harmonic transition-state theory on RPBE//rev-vdW-DF2 predicts that the Mo((CH3)3CN)2(N(CH3)2)2* → Mo((CH3)3CN)(N(CH3)2)2* + (CH3)3CN* step on Mo(110) with a preadsorbed CO layer of 4.6 nm⁻² (supercell area of 1.75 nm²) (remark: may be too fast, as any rise to the separated fragments isn't counted) has a log10 of the forward rate constant in s⁻¹ (200 °C) of 5.7, a log10 of the forward rate constant in s⁻¹ (300 °C) of 7.0 and a log10 of the forward rate constant in s⁻¹ (400 °C) of 7.9. harmonic transition-state theory on RPBE//rev-vdW-DF2 predicts that RhCl(CO)2(a) → RhCl(CO)(a) + CO(a) on hydrogen-precovered rhodium (211) at 11.2 H nm⁻² (supercell area of 1.07 nm²) (remark: the barrier may be too high, as the path starts above the reactants' lowest state; may be too fast, as any rise to the separated fragments isn't counted) has a log10 of the forward rate constant in s⁻¹ (200 °C) of 9.2, a log10 of the forward rate constant in s⁻¹ (300 °C) of 9.8 and a log10 of the forward rate constant in s⁻¹ (400 °C) of 10.3. harmonic transition-state theory on RPBE//rev-vdW-DF2 predicts that the reaction Ru(CH2CHCHCH2)(PhEt)* → Ru(cyclo[C(CH2CH2)CHCHCHCHCH])(CH2CHCHCH2)* + H* on Ru(10-15) precovered with 5.9 NH per nm² (1.69 nm² cell, PhEt: ethylbenzene) (remark: the layer rearranges into a higher form than its reference, and a lower one may exist; the barrier may be far too high, as the path may not begin at the reactant's lowest pose; the search may have missed a lower arrangement of the layer; may be too fast, as any rise to the separated fragments isn't counted; the reactant is unbound in this method, so this means little) has a log10 of the forward rate constant in s⁻¹ (200 °C) of -3.1, a log10 of the forward rate constant in s⁻¹ (300 °C) of -0.5 and a log10 of the forward rate constant in s⁻¹ (400 °C) of 1.4. harmonic transition-state theory on RPBE//rev-vdW-DF2 gives the reaction Ir(MeCp)(chd)* → Ir(chd)* + (MeCp)* on Ir(211) precovered with 7.7 O per nm² (1.82 nm² cell, chd: 1,3-cyclohexadiene) (remark: an adsorbate's ring lies on the surface, and has nearly left its metal; an adsorbed state may be short-lived; may be too fast, as any rise to the separated fragments isn't counted; the reactant is unbound in this method, so this means little) a log10 of the forward rate constant in s⁻¹ (200 °C) of 12.1, a log10 of the forward rate constant in s⁻¹ (300 °C) of 12.1 and a log10 of the forward rate constant in s⁻¹ (400 °C) of 12.2. harmonic transition-state theory on r2SCAN+rVV10//rev-vdW-DF2 gives the dissociation of adsorbed RuO3 into adsorbed RuO2 and O on the Al/Ru-terminated RuAl(110) surface (remark: the same calculation in rev-vdW-DF2 missed its lab check on barriers; the barrier may be far too high, as the top wasn't joined to the reactant; no saddle, as the path falls straight to the products; the slab's lower magnetic state isn't used) a log10 of the forward rate constant in s⁻¹ (200 °C) of 11.4, a log10 of the forward rate constant in s⁻¹ (300 °C) of 11.5, a log10 of the forward rate constant in s⁻¹ (400 °C) of 11.6, a log10 of the backward rate constant in s⁻¹ (300 °C, per site at unit coverages) of 4.3 and a log10 of the reaction probability per collision from the gas (300 °C) of 0.0. harmonic transition-state theory on r2SCAN+rVV10//rev-vdW-DF2 gives the reaction Al(dmap)(CH3)2* → Al(CH3)2* + dmap* on Al/Ni-terminated NiAl(110) precovered with 2.4 dmap per nm² (1.64 nm² cell, dmap: 1-dimethylamino-2-propoxide) (remark: the same calculation in rev-vdW-DF2 missed its lab check on clean surfaces' barriers; the layer has a lower arrangement that the search missed; the layer rearranges into a higher form than its reference, and a lower one may exist; may be too fast, as any rise to the separated fragments isn't counted) a log10 of the forward rate constant in s⁻¹ (200 °C) of -5.7, a log10 of the forward rate constant in s⁻¹ (300 °C) of -2.8, a log10 of the forward rate constant in s⁻¹ (400 °C) of -0.6 and a log10 of the reaction probability per collision from the gas (300 °C, if the layer doesn't block it) of -15.9. harmonic transition-state theory on RPBE//rev-vdW-DF2 gives the dissociation of adsorbed HfH(NH2)F into adsorbed Hf(NH2)F and H on the Hf/N-terminated HfN(100) surface a log10 of the forward rate constant in s⁻¹ (200 °C) of 6.5, a log10 of the forward rate constant in s⁻¹ (300 °C) of 7.7, a log10 of the forward rate constant in s⁻¹ (400 °C) of 8.6 and a log10 of the backward rate constant in s⁻¹ (300 °C, per site at unit coverages) of 9.0.